Formula	Case	Theory	Remark	BE(C 1s) relative to E_vac of the surface prior to adsorption (single-line experimental calibration) [eV]
F-terminated m-HfO2(-111) (18.3 F nm⁻²)	C atom (bonded to 3 H, and to Hf of the surface) of intact adsorbed AlMe3, coverage 0.76 per nm²	PBEsol ΔSCF on r2SCAN+rVV10 geometries	its lab check passed, but had no case like this; the surface is metastable, as it has a lower form; partly dissociated, with a bond stretched by over 18%; at best metastable, as a reacted form is lower; a bond of the surface opens	290.11